Ta4N3 (space group I4/mmm), Mg migration by the interstitial mechanism, vacancy-ordered rock-salt structure by r2SCAN -> Bader charge on Mg in the most stable configuration 1.50 e, μ(Mg) in the lowest-energy state 0 μ_B, relaxation volume Ω_rel of the lowest-energy state 15.4 Å³, nearest magnesium-nitrogen separation in the lowest-energy state 2.23 angstrom, nearest magnesium-tantalum separation in the lowest-energy state 2.31 angstrom
rutile (titanium(IV) oxide), magnesium on the titanium site adjacent to an oxygen vacancy defect, charge 0, atom: Mg with 5 O at 1.94 to 2.03 Å, part of the defect by r2SCAN -> QTAIM atomic charge of Mg in the ground state 1.68 e
additional magnesium atom in the amorphous Ta3N5 matrix, in charge state +2, mean value across supercells by r2SCAN (remark: a learned potential made the glass) -> Bader charge on the magnesium (Mg) atom before migration 1.73 e, M_tot at the migration IS 0.0 μ_B, nearest-neighbor distance of Mg in the initial state of migration 2.13 angstrom, initial-state strain energy of the glass matrix for migration 0.99 eV
monoclinic zirconium(IV) oxide, carbon on the oxygen site adjacent to magnesium on the zirconium site, charge -2, on the O site with 3 Zr at 2.05 to 2.16 Å, atom: Mg with 6 O at 2.03 to 2.32 Å, part of the defect by r2SCAN -> QTAIM atomic charge of Mg in the ground state 1.70 e